C5 Si3 in P4̄3m; revTPSS (remark: doubtful: it includes the strain energy of another functional's geometry); mixing energy relative to Si and C in the Fd3̄m structure 82.03 meV/atom